1. single Ir adatom on β-Si3N4(0001) with 6.0 Si-H and 6.0 NH per nm², including any reaction with the surface: HSE06+D3(BJ)//r2SCAN+rVV10 (remark: the same calculation in r2SCAN+rVV10 missed its lab check; it reacts with the surface, and a lower structure may well be missing) single-atom adsorption strength relative to the gas-phase atom (higher = more strongly bound) 3.98 eV